Task: estimate the transition-state theory on rev-vdW-DF2//r²SCAN+rVV10 result for the reaction [C4H9S]* + CCTBA → [C4H9S]Co2(CO)5(C6H10)* + CO (CCTBA = dicobalt hexacarbonyl tert-butylacetylene) at a full inhibitor layer of butanethiol (bound by BuSH → C4H9S* + ½ H2; 5.6 per nm²), less one molecule per cell, on TiN(100) (clean surface) (1.78 nm² surface unit cell, gas-phase pressure of 10 Pa) (remark: not checked against measurements; a structure isn't fully relaxed; from a constrained structure, not a true saddle; the reference layer relaxed to a lower form; with estimated vibrations).
Answer: log10 of the reaction probability per collision (250 °C) -47.9

Q: What does transition-state theory on optB88-vdW//r²SCAN+rVV10 give for the reaction O-H* + Ru(acac)3 → O-Ru(acac)2* + Hacac (Ru(acac)3 = tris(acetylacetonato)ruthenium) at a full inhibitor layer of acetic acid (bound by AcOH + OH* → C2H3O2* + H2O; 3.4 per nm²), less one molecule per cell, on amorphous SiO2 surface bearing 4.1 OH groups per nm² (1.45 nm² surface unit cell, gas-phase pressure of 10 Pa) (remark: not checked against measurements; from a constrained structure, not a true saddle; one patch of a glass that a learned potential made; the slab has a lower form; the top may be a constrained point on the way into the layer; with estimated vibrations)?
A: The log10 of the reaction probability per collision (250 °C) is -10.4.

Task: estimate the transition-state theory on ωB97M-V//r²SCAN+rVV10 result for the reaction O-H* + SiMe2Cl2 → O-SiMe2Cl* + HCl (SiMe2Cl2 = dichlorodimethylsilane) on amorphous Al2O3 surface bearing 7.2 OH groups per nm² (1.11 nm² surface unit cell, gas-phase pressure of 10 Pa) (remark: r2SCAN+rVV10 missed its lab check on sticking probabilities; a lower path may exist; an adduct forms first, over the path's highest saddle; one patch of a glass that a learned potential made; the slab has a lower form).
Answer: log10 of the reaction probability per collision (250 °C) -3.4

Task: estimate the transition-state theory on r²SCAN+rVV10 result for the reaction Mo(PhEt)2 → Mo(PhEt)* + PhEt (Mo(PhEt)2 = bis(ethylbenzene)molybdenum) on AlN(0001), with NH2 on three in four of the top Al atoms and NH3 on the rest (1.00 nm² cell, gas at 10 Pa) (remark: this method missed its lab check on sticking probabilities; a higher saddle may lie on the way; a lower path may exist; a structure isn't fully relaxed; an unconfirmed saddle; from a constrained structure, not a true saddle; the polar slab has an unscreened field).
Answer: log10 of the reaction probability per collision (250 °C) -15.1

Task: estimate the transition-state theory on HSE06-D3(BJ)//r²SCAN+rVV10 result for the reaction O-H* + Hf(NEtMe)4 → O-Hf(NEtMe)3* + HNEtMe (Hf(NEtMe)4 = tetrakis(ethylmethylamido)hafnium) on amorphous HfO2 surface bearing 6.7 OH groups per nm² (1.19 nm² surface unit cell, gas-phase pressure of 10 Pa) (remark: r2SCAN+rVV10 missed its lab check on sticking probabilities; an upper limit; one patch of a glass that a learned potential made).
Answer: log10 of the reaction probability per collision (250 °C) 0.0

Task: estimate the transition-state theory on r²SCAN+rVV10 result for the reaction [C4H9S]* + AlH3(NMe3) → H* + [C4H9S]AlH2(NMe3)* (AlH3(NMe3) = trihydrido(trimethylamine)aluminium) at a full inhibitor layer of butanethiol (bound by BuSH → C4H9S* + ½ H2; 5.7 per nm²), less one molecule per cell, on bare Ru(0001) slab (1.57 nm² surface unit cell, gas-phase pressure of 10 Pa) (remark: not checked against measurements; a higher saddle may lie on the way; an upper limit; with estimated vibrations).
Answer: log10 of the reaction probability per collision (250 °C) 0.0

Task: estimate the transition-state theory on r²SCAN+rVV10 result for the reaction AlHMe2 → AlMe2* + H* (AlHMe2 = hydridodimethylaluminium) at a full inhibitor layer of aniline (bound by aniline → C6H6N* + ½ H2; 5.4 per nm²), less one molecule per cell, on bare Cu(111) slab (1.48 nm² surface unit cell, gas-phase pressure of 10 Pa) (remark: not checked against measurements; with estimated vibrations).
Answer: log10 of the reaction probability per collision (250 °C) 0.0

Task: estimate the transition-state theory on optB88-vdW//r²SCAN+rVV10 result for the reaction Ru(chd)(CO)2* + H2 → Ru(chd)(CO)2(H2) (which leaves the surface) on amorphous MoO3 with 4.1 OH per nm² (a model of molybdenum's native oxide), carrying the product of Ru(chd)(CO)3 → Ru(chd)(CO)2* + CO (1.46 nm² cell, gas at 10 Pa) (remark: not checked against measurements; a spin crossing wasn't calculated; no saddle was found; one patch of a glass that a learned potential made; the barrier from the intact adsorbed state is unknown; the precursor's own reaction is doubtful).
Answer: log10 of the reaction probability per collision (250 °C) -11.9

Q: What does transition-state theory on rev-vdW-DF2//r²SCAN+rVV10 give for the reaction O-H* + Hf(NMe2)4 → O-Hf(NMe2)3* + HNMe2 (Hf(NMe2)4 = tetrakis(dimethylamido)hafnium) at a full inhibitor layer of bis(dimethylamino)dimethylsilane (bound by SiMe2(NMe2)2 + H* → SiC4H12N* + C2H7N; 1.9 per nm²), less one molecule per cell, on disordered RuO2 layer on Ru(0001), with 3.8 OH per nm² (a model of ruthenium's native oxide) (1.57 nm² cell, gas at 10 Pa) (remark: not checked against measurements; from a constrained structure, not a true saddle; its electronic state is in doubt; one patch of a glass that a learned potential made; the products lie above the transition state; with estimated vibrations)?
A: The log10 of the reaction probability per collision (250 °C) is 0.0.

Task: estimate the transition-state theory on r²SCAN+rVV10 result for the reaction [C8H17O3P]H* + MoCl5 → [C8H17O3P]MoCl4* + HCl at a full inhibitor layer of octylphosphonic acid (bound by OctPO3H2 → PC8H18O3* + ½ H2; 5.9 per nm²) on bare Mo(110) slab (1.54 nm² surface unit cell, gas-phase pressure of 10 Pa) (remark: not checked against measurements; from a constrained structure, not a true saddle; with estimated vibrations).
Answer: log10 of the reaction probability per collision (400 °C) -54.6

Q: What does transition-state theory on optB88-vdW//r²SCAN+rVV10 give for the reaction WCl5 → WCl4* + Cl* at a full inhibitor layer of aniline (bound by aniline → C6H6N* + ½ H2; 2.7 per nm²), less one molecule per cell, on bare W(110) (1.48 nm² cell, gas at 10 Pa) (remark: not checked against measurements; an upper limit; with estimated vibrations)?
A: The log10 of the reaction probability per collision (400 °C) is 0.0.

Task: estimate the transition-state theory on optB88-vdW//r²SCAN+rVV10 result for the reaction MoCl5 → MoCl4* + Cl* at a full inhibitor layer of (dimethylamino)trimethylsilane (bound by SiMe3(NMe2) → SiC4H12N* + CH3*; 1.1 per nm²) on bare WC(0001) with W termination (0.88 nm² surface unit cell, gas-phase pressure of 10 Pa) (remark: not checked against measurements; an upper limit; with estimated vibrations).
Answer: log10 of the reaction probability per collision (400 °C) 0.0

Q: What does transition-state theory on rev-vdW-DF2//r²SCAN+rVV10 give for the reaction MoO2Cl2 → MoO2Cl* + Cl* at a full inhibitor layer of butylphosphonic acid (bound by BuPO3H2 → PC4H10O3* + H*; 3.8 per nm²), less one molecule per cell, on clean C54-TiSi2(001) (1.57 nm² surface unit cell, gas-phase pressure of 10 Pa) (remark: not checked against measurements; from a constrained structure, not a true saddle; no saddle was found; the slab has a lower form; with estimated vibrations)?
A: The log10 of the reaction probability per collision (400 °C) is 0.0.